Simulation summary

[PET-OMat-S (machine-learned potential)] NiGaS2BrCl, free-standing 2D crystal: mixing energy relative to isostructural NiGaS2Br2 and NiGaS2Cl2 sheets = -1.627 meV atom⁻¹